Computed values

We ran MACE-MPA-0 (machine-learned potential) on ZrMoSnSe6 (space group P3m1, no. 156) (remark: doubtful: it includes the strain energy of another functional's geometry) and found that its enthalpy of formation is -0.62 eV/atom. When InGaAl5P7 (space group R3m, no. 160) is calculated with PET-OMat-S (machine-learned potential), the enthalpy of formation is -0.53 eV/atom.